Calculated properties

| compound | space group | system | method | remark | result | experiment |
|---|---|---|---|---|---|---|
| CaMgB14 | Imma | interstitial H | DD-RSH-CAM | - | trap level Et − Ev (+/0) 1.78 eV; trap depth Ec − Et (+/0) 0.03 eV | - |
| AgAl3As2Te2 | P-4m2 | Te vacancy | r2SCAN+rVV10 with HSE06 band edges | further charges may be stable | trap level Et − Ev (0/-) 0.75 eV; trap depth Ec − Et (0/-) 0.78 eV; trap level Et − Ev (-/2-) 1.35 eV; trap depth Ec − Et (-/2-) 0.19 eV | - |
| Cs3B6H12Se4Br | P63mc | F atom occupying a Se lattice site, site 6c at 0.23 0.77 0.6 | r2SCAN with HSE06 band edges | - | trap level Et − Ev (0/-) 2.46 eV; trap depth Ec − Et (0/-) 3.16 eV | - |
| tantalum oxide nitride | C2/m | S atom occupying a N lattice site, site 4i at 0.05 0 0.86 | r2SCAN with HSE06 band edges | further charges may be stable | trap level Et − Ev (+/0) 3.36 eV; trap depth Ec − Et (+/0) 0.01 eV | - |
| Mg4ZnSe5 | R3m | Se-on-Zn antisite defect | DFT-HSE06 | - | trap level Et − Ev (2+/+) 0.35 eV; trap depth Ec − Et (2+/+) 2.70 eV; trap level Et − Ev (+/0) 0.79 eV; trap depth Ec − Et (+/0) 2.26 eV; trap level Et − Ev (0/-) 2.18 eV; trap depth Ec − Et (0/-) 0.86 eV | - |
| InAlP2 | P-4m2 | O atom occupying a P lattice site | DFT-HSE06 | - | trap level Et − Ev (+/-) 1.13 eV; trap depth Ec − Et (+/-) 1.14 eV | - |
| m-zirconium oxide | - | S atom occupying an O lattice site, site 4e at 0.43 0.17 0.66 | DFT-HSE06 | further charges may be stable | trap level Et − Ev (4+/2+) 1.60 eV; trap depth Ec − Et (4+/2+) 3.61 eV; trap level Et − Ev (2+/0) 2.07 eV; trap depth Ec − Et (2+/0) 3.14 eV | - |
| α-quartz GeO2 | P3121 | vacancy of Ge next to interstitial H | DFT-r2SCAN | v_Ge–H_i can rearrange into a lower defect | trap level Et − Ev (0/-) 2.09 eV | - |
| La2Pd2O5 | P42/m | C on O's site, site 8k at 0.2 0.59 0.24 | r2SCAN with HSE06 band edges | - | trap level Et − Ev (2+/0) 1.06 eV; trap depth Ec − Et (2+/0) 1.81 eV; trap level Et − Ev (0/-) 2.02 eV; trap depth Ec − Et (0/-) 0.85 eV | - |
| HgCdO2 | R-3m | Ni on Cd's site | r2SCAN with HSE06 band edges | - | trap level Et − Ev (2+/+) 0.41 eV; trap depth Ec − Et (2+/+) 1.50 eV; trap level Et − Ev (+/0) 0.93 eV; trap depth Ec − Et (+/0) 0.98 eV | - |
| alpha-calcium pentafluoroaluminate | - | Ti atom occupying an Al lattice site | r2SCAN with HSE06 band edges | - | trap level Et − Ev (+/0) 4.92 eV; trap depth Ec − Et (+/0) 4.71 eV; trap level Et − Ev (0/-) 8.29 eV; trap depth Ec − Et (0/-) 1.35 eV | - |
| baddeleyite-type hafnium dioxide | - | pair made of the Li interstitial and the Hf vacancy | DFT-HSE06 | the host may rearrange around v_Hf–Li_i(+2); a lower state of v_Hf–Li_i(+2) may be missing; the host may rearrange around v_Hf–Li_i(+1) | trap level Et − Ev (2+/+) 0.26 eV; trap depth Ec − Et (2+/+) 5.43 eV | - |
| hafnium zirconate | Pc | pair made of a La atom occupying a Hf lattice site and a Ga atom occupying a Hf lattice site, an ordered alloy | DFT-HSE06 | the host may rearrange around Ga_Hf–La_Hf(0) | trap level Et − Ev (0/2-) 1.57 eV; trap depth Ec − Et (0/2-) 4.01 eV | - |
| periclase (magnesia) | - | Zn atom occupying a Mg lattice site | r2SCAN with HSE06 band edges | - | trap level Et − Ev (+/0) 0.94 eV; trap depth Ec − Et (+/0) 5.61 eV | - |
| GeS2 | I-42d | S on Ge's site | r2SCAN with HSE06 band edges | - | trap level Et − Ev (2+/+) 0.53 eV; trap depth Ec − Et (2+/+) 3.17 eV; trap level Et − Ev (+/0) 1.08 eV; trap depth Ec − Et (+/0) 2.62 eV; trap level Et − Ev (0/-) 2.16 eV; trap depth Ec − Et (0/-) 1.54 eV | - |
| wurtzite gallium(III) nitride | - | pair made of the F interstitial and a C atom occupying a N lattice site | DFT-r2SCAN | C_N–F_i(+1) can rearrange into a lower defect; the host may rearrange around C_N–F_i(+1); C_N–F_i can rearrange into a lower defect | trap level Et − Ev (+/0) 0.33 eV | - |
| Zn2MoO4(TeO3) | P21 | O self-interstitial | r2SCAN with HSE06 band edges | further charges may be stable | trap level Et − Ev (2+/0) 0.99 eV; trap depth Ec − Et (2+/0) 3.81 eV; trap level Et − Ev (0/2-) 2.71 eV; trap depth Ec − Et (0/2-) 2.09 eV | - |
| rutile titania | P42/mnm | Al atom occupying a Ti lattice site | DFT-HSE06 | sensitive to the host's soft mode | trap level Et − Ev (+/0) 0.31 eV; trap depth Ec − Et (+/0) 3.08 eV; trap level Et − Ev (0/-) 0.32 eV; trap depth Ec − Et (0/-) 3.06 eV | - |
| Ca6GaN5 | P63/mcm | Pr atom occupying a Ca lattice site | r2SCAN with HSE06 band edges | 4f levels left out | trap level Et − Ev (+/0) 1.60 eV; trap depth Ec − Et (+/0) 0.03 eV | - |
| 4H-SiC | P63mc | V on Si's site, site 2a at 0 0 0 | DFT-HSE06 | - | trap level Et − Ev (+/0) 1.07 eV; trap depth Ec − Et (+/0) 2.07 eV; trap level Et − Ev (0/-) 1.93 eV; trap depth Ec − Et (0/-) 1.21 eV | SiC (4H, P63mc): defect level above the valence band = 1.4 eV (for V, donor), defect level below the conduction band = 1.73 eV (single crystal, for V, donor, V4+/V5+, Si site, optical energy, optical admittance spectroscopy), defect level below the conduction band = 0.9 eV (for V, acceptor, V4+/V3+, V1/V2 level, DLTS), defect level below the conduction band = 0.97 eV (for V, acceptor, substitutional isolated vanadium) |
| tetragonal double perovskite Sr2GaSbO6 | - | N atom occupying an O lattice site, site 4e at 0 0 0.25 | DD-RSH-CAM | - | trap level Et − Ev (+/0) 2.33 eV; trap depth Ec − Et (+/0) 2.29 eV; trap level Et − Ev (0/-) 3.28 eV; trap depth Ec − Et (0/-) 1.33 eV | - |
| Mg2Al4Si5O18 | Cccm | Mg on Al's site, site 8k at 0.25 0.25 0.25 | r2SCAN with HSE06 band edges | further charges may be stable | trap level Et − Ev (0/-) 2.12 eV; trap depth Ec − Et (0/-) 4.60 eV | - |
| Mg2HgCdS4 | I-42m | Cd vacancy | r2SCAN with HSE06 band edges | further charges may be stable | trap level Et − Ev (-/2-) 1.47 eV; trap depth Ec − Et (-/2-) 1.12 eV | - |
| w-aluminium nitride | - | Sb atom occupying an Al lattice site | r2SCAN with HSE06 band edges | - | trap level Et − Ev (2+/+) 3.20 eV; trap depth Ec − Et (2+/+) 2.40 eV; trap level Et − Ev (+/0) 3.35 eV; trap depth Ec − Et (+/0) 2.24 eV; trap level Et − Ev (0/-) 4.83 eV; trap depth Ec − Et (0/-) 0.77 eV | - |
| Cd4ZnS5 | R3m | F atom occupying a S lattice site, site 3a at 0 0 0.65 | r2SCAN with HSE06 band edges | further charges may be stable | trap level Et − Ev (+/-) 2.01 eV; trap depth Ec − Et (+/-) 0.19 eV | - |
| CuMg2GaSe4 | I-42m | Cu on Mg's site | DFT-HSE06 | further charges may be stable | trap level Et − Ev (0/-) 0.65 eV; trap depth Ec − Et (0/-) 1.56 eV | - |
| ZnSc2O4 | Fd-3m | Al on Zn's site | DFT-HSE06 | - | trap level Et − Ev (+/0) 4.85 eV; trap depth Ec − Et (+/0) 0.03 eV | - |
| Mg2CdZnO4 | I-42m | N on O's site | DD-RSH-CAM | - | trap level Et − Ev (+/0) 1.80 eV; trap depth Ec − Et (+/0) 2.76 eV; trap level Et − Ev (0/-) 3.46 eV; trap depth Ec − Et (0/-) 1.10 eV | - |
| ferroelectric LN | R3c | H interstitial | DD-RSH-CAM | - | trap level Et − Ev (+/0) 4.92 eV; trap depth Ec − Et (+/0) 1.29 eV; trap level Et − Ev (0/-) 5.75 eV; trap depth Ec − Et (0/-) 0.45 eV | - |
| BiIn2GaS6 | P21/m | In vacancy, site 2e at 0.24 0.25 0.78 | r2SCAN+rVV10 with HSE06 band edges | - | trap level Et − Ev (3+/+) 0.33 eV; trap depth Ec − Et (3+/+) 2.38 eV; trap level Et − Ev (+/-) 1.36 eV; trap depth Ec − Et (+/-) 1.36 eV; trap level Et − Ev (-/3-) 1.37 eV; trap depth Ec − Et (-/3-) 1.35 eV | - |
| LaCuS2 | P21/c | Mg atom occupying a La lattice site | DFT-HSE06 | - | trap level Et − Ev (+/-) 0.29 eV; trap depth Ec − Et (+/-) 1.90 eV | - |
| Cd3ZnS4 | P-43m | Al atom occupying a Zn lattice site | r2SCAN with HSE06 band edges | - | trap level Et − Ev (+/0) 2.30 eV; trap depth Ec − Et (+/0) 0.03 eV | - |